compound  space group  case  theory  formation energy [eV per atom]
(TaₓNb₁₋ₓ)₂O₅ (x = 0.125)  C2/c  random solid solution  DFT (r2SCAN)  -2.91